Calculated properties

Compound; Symmetry; Case; Method; Lowest of the three local vibrational mode energies of He (host atoms fixed) [meV]; Intermediate ħω of the three localized He modes in a rigid host lattice [meV]; Energy of the highest of the three local vibrational modes of He in a frozen host lattice [meV]
WC; P-6m2; He trapped at a vacancy of C, He next to 4 W and 1 C; r2SCAN meta-GGA; 35; 47; 106